{"formula": "IrNbSi(0 0 1) surface", "sg": "Pnma, no. 62", "case": "7.3 Å film", "xc": "r2SCAN", "surface energy [J/m2]": 2.93}
{"formula": "ZrSiSe(1 0 1) surface", "sg": "P4/nmm, no. 129", "case": "13.2 Å film", "xc": "WC", "remark": "doubtful: it includes the strain energy of another functional's geometry", "surface energy [J/m2]": 1.56}